{"compound": "Pb2WMoO8", "space_group": "#82", "system": "ε_biax = +3% in the (100) plane, all other strains zero", "method": "DFT (PBE)", "remark": "doubtful", "electron effective mass [electron masses]": 1.19}